First-principles data

Formula, Case, Method, Remark, ΔΦ [eV]
pristine Ta(110), "ordered monolayer of the phosphonic acid C11H26NO3P (R-PO(OH)2 → RPO3H* + ½ H2, R = 11-aminoundecyl), 5.21 molecules per square nanometre, with 2 in the computational cell", r2SCAN+rVV10 on rev-vdW-DF2 geometries, this kind of calculation missed its lab check; such changes were mostly too negative, -3.31